Computed values

Calculations on B diffusion along the coincidence interface of Rh(111) with bcc Ta(110) (6:5 surface cells in registry, relative rotation 19.5°, tantalum strained by -0.4% and -2.4%) with r²SCAN (remark: this method missed its lab check; an idealized interface) yield an E_m(B_i) along [-101] of 1.68 eV and an E_m(B_i) along [1-21] of 1.74 eV.
With r²SCAN, we obtain for diffusion of boron along the Σ3 (111)[1-10] symmetrical tilt grain boundary in face-centered cubic rhodium (remark: this method missed its lab check) an E_m(B_i) along [1-10] of 1.66 eV and an E_m(B_i) along [11-2] of 1.66 eV.